First-principles data

compound & symmetry & theory & result \\
\hline
UPu5P6 & C2/m & r²SCAN & shortest U–P distance 2.82 Å; shortest Pu–P distance 2.86 Å \\
Hf2Pd & Fd-3m & r²SCAN & shortest Hf–Pd distance 2.75 Å \\
monoclinic Sr$_8$PN$_2$ & C2/m & r²SCAN+rVV10 & shortest Sr–N distance 2.35 Å; shortest Sr–P distance 2.98 Å \\
rhombohedral Mg$_3$AuZn$_8$ & R3m & r²SCAN & first-neighbor distance r(Zn–Zn) 2.54 Å; shortest Mg–Zn distance 2.94 Å; shortest Au–Zn distance 2.97 Å \\
cubic ScNbW$_4$ & F$\bar{4}$3m & r²SCAN & first-neighbor distance r(W–W) 2.66 Å; shortest Nb–W distance 3.12 Å; shortest Sc–W distance 3.12 Å \\
tetragonal CaPdAl$_6$ & P4/mmm & r²SCAN & first-neighbor distance r(Al–Al) 2.54 Å; shortest Pd–Al distance 2.56 Å; shortest Ca–Al distance 3.26 Å \\
tetragonal Y$_2$Pd$_3$GaAl$_4$ & P$\bar{4}$m2 & r²SCAN & shortest Pd–Al distance 2.43 Å; shortest Ga–Al distance 2.55 Å; shortest Y–Al distance 3.19 Å \\
tetragonal Y$_3$RuAg$_2$ & P4/mmm & r²SCAN & shortest Y–Ru distance 2.96 Å; shortest Y–Ag distance 3.11 Å \\
tetragonal Rb$_2$PdBr$_5$ & P4/mmm & r²SCAN+rVV10 & shortest Pd–Br distance 2.49 Å; shortest Rb–Br distance 3.61 Å \\
rhombohedral Y$_3$Ir$_2$ & R$\bar{3}$c & r²SCAN & shortest Y–Ir distance 2.80 Å \\
CaCoRhAs2 & I-4m2 & r²SCAN & shortest Co–As distance 2.40 Å; shortest Rh–As distance 2.40 Å; shortest Ca–As distance 3.19 Å \\
orthorhombic ScRhIn$_2$ & Cmcm & r²SCAN & shortest Sc–Rh distance 2.68 Å; shortest Rh–In distance 2.75 Å \\
orthorhombic lithium perchlorate (LiClO$_4$) & Pnma & r²SCAN & shortest Cl–O distance 1.44 Å; shortest Li–O distance 1.99 Å \\
SrRh6Se8 & R-3 & r²SCAN & shortest Rh–Se distance 2.42 Å; shortest Sr–Se distance 2.98 Å \\
La3PdAl3Si2 & P-62m & r²SCAN & shortest Pd–Al distance 2.76 Å; shortest Al–Si distance 2.87 Å; shortest La–Pd distance 3.00 Å \\
hexagonal Ca$_3$Au$_5$ & P$\bar{6}$2m & r²SCAN & first-neighbor distance r(Au–Au) 2.86 Å; shortest Ca–Au distance 3.03 Å \\
monoclinic Ba$_3$Pd$_4$Ag$_2$ & C2/m & r²SCAN & first-neighbor distance r(Pd–Pd) 2.63 Å; shortest Pd–Ag distance 2.68 Å; shortest Ba–Pd distance 3.36 Å \\
orthorhombic YRhGe & Cmcm & r²SCAN & shortest Rh–Ge distance 2.57 Å; shortest Y–Ge distance 2.93 Å \\
Li2Sr2UTe5 & C2/m & r²SCAN+rVV10 & shortest Li–Te distance 2.69 Å; shortest U–Te distance 3.01 Å; shortest Sr–Te distance 3.33 Å \\
rhombohedral Sc$_2$Ni$_3$Ge & R$\bar{3}$m & r²SCAN & shortest Ni–Ge distance 2.43 Å; shortest Sc–Ni distance 2.86 Å \\
triclinic AmI$_4$ & P$\bar{1}$ & r²SCAN+rVV10 & first-neighbor distance r(I–I) 2.83 Å; shortest Am–I distance 3.09 Å \\
Rb2CuSbCl6 & Fm-3m & r²SCAN+rVV10 & shortest Cu–Cl distance 2.46 Å; shortest Sb–Cl distance 2.65 Å; shortest Rb–Cl distance 3.61 Å \\
Tb2Ti3Si4 & P41212 & r²SCAN & first-neighbor distance r(Si–Si) 2.50 Å; shortest Ti–Si distance 2.56 Å; shortest Tb–Si distance 2.84 Å \\
YPt2Au & I-4m2 & r²SCAN & shortest Pt–Au distance 2.88 Å; shortest Y–Pt distance 2.88 Å \\